Relaxed structures from a DFT study of SiH2I adsorbed on Si-terminated tetragonal MoSi2(112) precovered with 8.1 Cl per nm²

They can include metastable forms and reference structures, such as a clean host or a free molecule. Learned potentials proposed many of the starting structures, and made any amorphous part.

A slab (Cl10H2IMo24Si61), relaxed in rev-vdW-DF2 with the first 48 atoms held:
98
Lattice="12.8556 0 0 -3.222 9.6417 0 0 0 25" pbc="T T F"
Si 3.178 3.18 6
Si 9.606 3.18 6
Si -0.039 6.394 6
Si 6.389 6.394 6
Si 3.172 9.608 6
Si 9.6 9.608 6
Si 5.609 2.397 6.673
Si 12.036 2.397 6.673
Si 2.392 5.611 6.673
Si 8.82 5.611 6.673
Si -0.825 8.825 6.673
Si 5.603 8.825 6.673
Mo 1.581 1.583 7.321
Mo 8.009 1.583 7.321
Mo 4.793 4.797 7.321
Mo 11.22 4.797 7.321
Mo 1.576 8.011 7.321
Mo 8.004 8.011 7.321
Si 3.982 0.769 7.968
Si 10.41 0.769 7.968
Si 0.765 3.983 7.968
Si 7.193 3.983 7.968
Si 3.977 7.197 7.968
Si 10.404 7.197 7.968
Si 3.196 3.199 8.641
Si 9.624 3.199 8.641
Si -0.02 6.413 8.641
Si 6.407 6.413 8.641
Si 3.191 9.627 8.641
Si 9.619 9.627 8.641
Mo 5.597 2.385 9.289
Mo 12.024 2.385 9.289
Mo 2.38 5.599 9.289
Mo 8.808 5.599 9.289
Mo -0.836 8.813 9.289
Mo 5.591 8.813 9.289
Si 1.57 1.571 9.937
Si 7.997 1.571 9.937
Si 4.781 4.785 9.937
Si 11.209 4.785 9.937
Si 1.564 7.999 9.937
Si 7.992 7.999 9.937
Si 4 0.787 10.609
Si 10.428 0.787 10.609
Si 0.784 4.001 10.609
Si 7.212 4.001 10.609
Si 3.995 7.215 10.609
Si 10.423 7.215 10.609
Mo -0.038 6.412 11.236
Mo 3.176 9.621 11.225
Mo 9.624 9.603 11.24
Mo 3.191 3.179 11.276
Mo 9.623 3.2 11.261
Mo 6.396 6.395 11.273
Si -0.793 2.392 11.873
Si 5.542 2.45 11.871
Si 2.376 5.617 11.892
Si 8.821 5.609 11.909
Si -0.84 8.796 11.907
Si 5.577 8.802 12.033
Si 8.182 1.528 12.534
Si 1.62 8.031 12.523
Si 8.009 8.028 12.6
Si 1.615 1.55 12.701
Si -1.582 4.845 12.656
Si 4.833 4.813 12.773
Mo 0.784 4.02 13.109
Mo 4.05 0.714 13.202
Mo 10.524 0.829 13.162
Mo 7.255 4.006 13.173
Mo 3.954 7.223 13.197
Mo 10.417 7.206 13.251
Si 9.725 3.114 13.824
Si 3.084 3.456 13.82
Si 6.631 6.34 13.807
Si 9.613 9.62 13.807
Si 6.358 1.655 13.944
Si -0.232 6.039 14.406
Si -0.348 8.461 14.43
Si -0.402 2.293 14.502
Si 9.201 5.289 14.525
Si 2.321 5.76 14.541
Si 2.829 9.064 14.494
Si 5.364 7.805 15.125
Cl 9.617 0.061 15.412
Cl 3.494 2.025 15.377
Cl 6.519 3.178 15.524
Cl 9.426 8.191 15.503
Cl -0.794 5.478 16.376
Cl -0.554 8.829 16.485
Cl -0.175 2.013 16.556
Cl 2.536 5.387 16.593
Cl 2.695 9.184 16.588
Si 8.816 5.287 16.888
H 7.351 5.426 17.104
Cl 5.381 7.222 17.102
H 9.544 6.308 17.687
I 9.391 3.062 17.79

A slab (Cl10H2IMo24Si61), relaxed in rev-vdW-DF2 with the first 48 atoms held:
98
Lattice="12.8556 0 0 -3.222 9.6417 0 0 0 25" pbc="T T F"
Si 3.178 3.18 6
Si 9.606 3.18 6
Si -0.039 6.394 6
Si 6.389 6.394 6
Si 3.172 9.608 6
Si 9.6 9.608 6
Si 5.609 2.397 6.673
Si 12.036 2.397 6.673
Si 2.392 5.611 6.673
Si 8.82 5.611 6.673
Si -0.825 8.825 6.673
Si 5.603 8.825 6.673
Mo 1.581 1.583 7.321
Mo 8.009 1.583 7.321
Mo 4.793 4.797 7.321
Mo 11.22 4.797 7.321
Mo 1.576 8.011 7.321
Mo 8.004 8.011 7.321
Si 3.982 0.769 7.968
Si 10.41 0.769 7.968
Si 0.765 3.983 7.968
Si 7.193 3.983 7.968
Si 3.977 7.197 7.968
Si 10.404 7.197 7.968
Si 3.196 3.199 8.641
Si 9.624 3.199 8.641
Si -0.02 6.413 8.641
Si 6.407 6.413 8.641
Si 3.191 9.627 8.641
Si 9.619 9.627 8.641
Mo 5.597 2.385 9.289
Mo 12.024 2.385 9.289
Mo 2.38 5.599 9.289
Mo 8.808 5.599 9.289
Mo -0.836 8.813 9.289
Mo 5.591 8.813 9.289
Si 1.57 1.571 9.937
Si 7.997 1.571 9.937
Si 4.781 4.785 9.937
Si 11.209 4.785 9.937
Si 1.564 7.999 9.937
Si 7.992 7.999 9.937
Si 4 0.787 10.609
Si 10.428 0.787 10.609
Si 0.784 4.001 10.609
Si 7.212 4.001 10.609
Si 3.995 7.215 10.609
Si 10.423 7.215 10.609
Mo 9.594 3.191 11.238
Mo -0.008 6.411 11.248
Mo 3.185 9.611 11.247
Mo 9.614 9.611 11.221
Mo 3.188 3.183 11.264
Mo 6.389 6.4 11.289
Si -0.815 8.846 11.845
Si 5.544 2.438 11.873
Si 2.393 5.607 11.908
Si 8.808 5.615 11.867
Si 5.558 8.817 11.936
Si -0.791 2.383 11.971
Si 8.179 1.535 12.582
Si 1.61 8.048 12.608
Si 1.583 1.575 12.722
Si 4.82 4.782 12.67
Si 11.215 4.796 12.677
Si 8.057 8.034 12.679
Mo 0.765 4.038 13.149
Mo 10.436 7.226 13.101
Mo 4.038 0.726 13.197
Mo 10.506 0.808 13.178
Mo 7.261 4.039 13.2
Mo 3.986 7.208 13.293
Si 9.687 3.182 13.798
Si 3.089 3.558 13.823
Si -0.103 6.405 13.797
Si -3.177 9.609 13.802
Si 6.488 6.371 13.92
Si 6.352 1.712 13.994
Si -0.818 8.795 14.45
Si 9.147 5.523 14.458
Si 6.052 8.726 14.51
Si 2.845 9.116 14.522
Si 2.099 5.877 14.591
Cl 3.565 2.074 15.329
Si 11.241 1.542 15.444
Cl -0.052 3.189 15.404
Cl 4.851 6.04 15.547
Cl 6.663 3.186 15.593
Cl 8.974 5.744 16.523
Cl -0.792 8.677 16.533
Cl 5.899 8.824 16.587
Cl 2.564 9.293 16.596
Cl 12.296 0.297 16.777
Cl 9.967 2.505 16.817
Si 1.705 5.769 16.963
H 0.217 5.739 17.088
H 2.28 6.933 17.673
I 2.577 3.818 18.203

A slab (Cl10H2IMo24Si61), relaxed in rev-vdW-DF2 with the first 48 atoms held:
98
Lattice="12.8556 0 0 -3.222 9.6417 0 0 0 25" pbc="T T F"
Si 3.178 3.18 6
Si 9.606 3.18 6
Si -0.039 6.394 6
Si 6.389 6.394 6
Si 3.172 9.608 6
Si 9.6 9.608 6
Si 5.609 2.397 6.673
Si 12.036 2.397 6.673
Si 2.392 5.611 6.673
Si 8.82 5.611 6.673
Si -0.825 8.825 6.673
Si 5.603 8.825 6.673
Mo 1.581 1.583 7.321
Mo 8.009 1.583 7.321
Mo 4.793 4.797 7.321
Mo 11.22 4.797 7.321
Mo 1.576 8.011 7.321
Mo 8.004 8.011 7.321
Si 3.982 0.769 7.968
Si 10.41 0.769 7.968
Si 0.765 3.983 7.968
Si 7.193 3.983 7.968
Si 3.977 7.197 7.968
Si 10.404 7.197 7.968
Si 3.196 3.199 8.641
Si 9.624 3.199 8.641
Si -0.02 6.413 8.641
Si 6.407 6.413 8.641
Si 3.191 9.627 8.641
Si 9.619 9.627 8.641
Mo 5.597 2.385 9.289
Mo 12.024 2.385 9.289
Mo 2.38 5.599 9.289
Mo 8.808 5.599 9.289
Mo -0.836 8.813 9.289
Mo 5.591 8.813 9.289
Si 1.57 1.571 9.937
Si 7.997 1.571 9.937
Si 4.781 4.785 9.937
Si 11.209 4.785 9.937
Si 1.564 7.999 9.937
Si 7.992 7.999 9.937
Si 4 0.787 10.609
Si 10.428 0.787 10.609
Si 0.784 4.001 10.609
Si 7.212 4.001 10.609
Si 3.995 7.215 10.609
Si 10.423 7.215 10.609
Mo 9.605 3.192 11.223
Mo 3.176 9.626 11.232
Mo 3.204 3.18 11.264
Mo -0.02 6.414 11.27
Mo 6.408 6.395 11.272
Mo 9.611 9.605 11.262
Si 5.588 2.374 11.929
Si 2.425 5.601 11.891
Si 8.755 5.654 11.87
Si -0.824 8.832 11.874
Si 5.59 8.83 11.888
Si 12.005 2.372 12.023
Si 8.062 1.599 12.525
Si -1.482 4.743 12.535
Si 1.596 1.603 12.612
Si 1.632 8.072 12.622
Si 4.829 4.781 12.719
Si 8.038 8.013 12.78
Mo 3.993 7.239 13.109
Mo 4.003 0.751 13.232
Mo 10.397 0.79 13.192
Mo 7.265 3.933 13.215
Mo 0.845 4.037 13.152
Mo -2.387 7.219 13.184
Si 3.143 3.349 13.827
Si 0.099 6.356 13.821
Si 6.295 6.639 13.823
Si -3.027 9.561 13.772
Si 9.562 4.895 13.971
Si 6.189 1.973 14.428
Si 2.965 9.223 14.412
Si 9.314 2.647 14.478
Si 2.549 5.681 14.55
Si -0.526 8.568 14.473
Si 5.556 8.957 14.525
Si 11.802 1.328 15.142
Cl 3.158 1.882 15.417
Cl -0.04 3.241 15.414
Cl 6.713 5.226 15.411
Cl 9.813 6.371 15.569
Cl 2.407 8.695 16.386
Cl 6.027 2.336 16.497
Cl -0.928 8.7 16.517
Cl 9.264 2.757 16.587
Cl 5.746 8.638 16.589
Si 2.814 5.365 16.904
Cl 11.951 0.639 17.074
H 3.237 3.961 17.173
H 3.852 6.298 17.422
I 0.712 5.685 18.155

A slab (Cl10H2IMo24Si61), relaxed in rev-vdW-DF2 with the first 48 atoms held:
98
Lattice="12.8556 0 0 -3.222 9.6417 0 0 0 25" pbc="T T F"
Si 3.178 3.18 6
Si 9.606 3.18 6
Si -0.039 6.394 6
Si 6.389 6.394 6
Si 3.172 9.608 6
Si 9.6 9.608 6
Si 5.609 2.397 6.673
Si 12.036 2.397 6.673
Si 2.392 5.611 6.673
Si 8.82 5.611 6.673
Si -0.825 8.825 6.673
Si 5.603 8.825 6.673
Mo 1.581 1.583 7.321
Mo 8.009 1.583 7.321
Mo 4.793 4.797 7.321
Mo 11.22 4.797 7.321
Mo 1.576 8.011 7.321
Mo 8.004 8.011 7.321
Si 3.982 0.769 7.968
Si 10.41 0.769 7.968
Si 0.765 3.983 7.968
Si 7.193 3.983 7.968
Si 3.977 7.197 7.968
Si 10.404 7.197 7.968
Si 3.196 3.199 8.641
Si 9.624 3.199 8.641
Si -0.02 6.413 8.641
Si 6.407 6.413 8.641
Si 3.191 9.627 8.641
Si 9.619 9.627 8.641
Mo 5.597 2.385 9.289
Mo 12.024 2.385 9.289
Mo 2.38 5.599 9.289
Mo 8.808 5.599 9.289
Mo -0.836 8.813 9.289
Mo 5.591 8.813 9.289
Si 1.57 1.571 9.937
Si 7.997 1.571 9.937
Si 4.781 4.785 9.937
Si 11.209 4.785 9.937
Si 1.564 7.999 9.937
Si 7.992 7.999 9.937
Si 4 0.787 10.609
Si 10.428 0.787 10.609
Si 0.784 4.001 10.609
Si 7.212 4.001 10.609
Si 3.995 7.215 10.609
Si 10.423 7.215 10.609
Mo 3.197 3.19 11.239
Mo 9.604 3.197 11.233
Mo 3.183 9.619 11.224
Mo -0.022 6.41 11.283
Mo 6.406 6.391 11.271
Mo 9.598 9.612 11.256
Si 5.612 2.379 11.872
Si 2.394 5.602 11.911
Si 8.761 5.662 11.889
Si -0.806 8.808 11.865
Si 5.576 8.82 11.893
Si 12.003 2.377 12.028
Si 8.016 1.607 12.528
Si -1.468 4.739 12.554
Si 1.597 1.609 12.662
Si 4.777 4.765 12.717
Si 1.616 8.046 12.678
Si 8.028 8.003 12.754
Mo 4.011 0.793 13.115
Mo 3.986 7.216 13.109
Mo 10.369 0.787 13.196
Mo 7.232 3.93 13.21
Mo 0.883 4.028 13.162
Mo -2.362 7.279 13.207
Si 3.229 3.089 13.829
Si 6.276 6.666 13.815
Si -3.178 9.607 13.751
Si 9.574 4.86 13.984
Si -0.043 6.277 13.997
Si 2.958 9.336 14.34
Si 5.782 2.177 14.437
Si 9.163 2.612 14.498
Si 5.459 8.992 14.526
Si -0.82 9.052 14.473
Si 2.831 5.38 14.551
Si 11.688 1.41 15.152
Cl -0.058 3.23 15.406
Cl 6.762 5.248 15.37
Cl 9.734 6.45 15.526
Cl 0.166 6.332 16.132
Cl 2.404 8.851 16.316
Cl 5.506 2.468 16.486
Cl -1.082 9.341 16.517
Cl 8.886 2.6 16.579
Cl 5.708 8.546 16.566
Si 3.229 5.324 16.932
Cl 11.748 0.749 17.09
H 4.701 5.279 17.135
H 2.666 6.514 17.611
I 2.304 3.37 18.129

A slab (Cl10Mo24Si60), relaxed in rev-vdW-DF2 with the first 48 atoms held:
94
Lattice="12.8556 0 0 -3.222 9.6417 0 0 0 25" pbc="T T F"
Si 3.178 3.18 6
Si 9.606 3.18 6
Si -0.039 6.394 6
Si 6.389 6.394 6
Si 3.172 9.608 6
Si 9.6 9.608 6
Si 5.609 2.397 6.673
Si 12.036 2.397 6.673
Si 2.392 5.611 6.673
Si 8.82 5.611 6.673
Si -0.825 8.825 6.673
Si 5.603 8.825 6.673
Mo 1.581 1.583 7.321
Mo 8.009 1.583 7.321
Mo 4.793 4.797 7.321
Mo 11.22 4.797 7.321
Mo 1.576 8.011 7.321
Mo 8.004 8.011 7.321
Si 3.982 0.769 7.968
Si 10.41 0.769 7.968
Si 0.765 3.983 7.968
Si 7.193 3.983 7.968
Si 3.977 7.197 7.968
Si 10.404 7.197 7.968
Si 3.196 3.199 8.641
Si 9.624 3.199 8.641
Si -0.02 6.413 8.641
Si 6.407 6.413 8.641
Si 3.191 9.627 8.641
Si 9.619 9.627 8.641
Mo 5.597 2.385 9.289
Mo 12.024 2.385 9.289
Mo 2.38 5.599 9.289
Mo 8.808 5.599 9.289
Mo -0.836 8.813 9.289
Mo 5.591 8.813 9.289
Si 1.57 1.571 9.937
Si 7.997 1.571 9.937
Si 4.781 4.785 9.937
Si 11.209 4.785 9.937
Si 1.564 7.999 9.937
Si 7.992 7.999 9.937
Si 4 0.787 10.609
Si 10.428 0.787 10.609
Si 0.784 4.001 10.609
Si 7.212 4.001 10.609
Si 3.995 7.215 10.609
Si 10.423 7.215 10.609
Mo 9.598 3.187 11.238
Mo 3.178 9.624 11.24
Mo 9.614 9.614 11.226
Mo 3.189 3.187 11.271
Mo -0.009 6.409 11.254
Mo 6.406 6.399 11.252
Si 5.546 2.447 11.875
Si 2.401 5.61 11.877
Si 8.818 5.611 11.857
Si -0.826 8.848 11.854
Si 5.584 8.835 11.903
Si 12.057 2.371 11.984
Si 8.168 1.534 12.589
Si 1.6 8.055 12.605
Si 1.567 1.559 12.735
Si 11.231 4.796 12.706
Si 8.036 7.995 12.746
Si 4.801 4.809 12.769
Mo 10.438 7.208 13.101
Mo 4.02 0.735 13.228
Mo 10.484 0.777 13.195
Mo 0.79 4.039 13.17
Mo 7.251 4.042 13.196
Mo 3.999 7.24 13.16
Si 9.682 3.168 13.797
Si 3.082 3.381 13.825
Si -0.022 6.397 13.803
Si 6.427 6.36 13.797
Si -3.169 9.583 13.814
Si 6.323 1.687 13.994
Si 9.12 5.508 14.441
Si 2.391 5.752 14.502
Si -0.757 8.695 14.463
Si 5.924 8.651 14.515
Si 2.865 9.064 14.515
Cl -0.086 3.205 15.443
Si 11.232 1.523 15.455
Cl 3.482 2.02 15.456
Cl 6.581 3.206 15.571
Cl 8.959 5.721 16.504
Cl -0.802 8.569 16.54
Cl 2.42 5.516 16.576
Cl 5.887 8.414 16.589
Cl 2.55 9.057 16.576
Cl 12.266 0.265 16.788
Cl 9.874 2.389 16.813
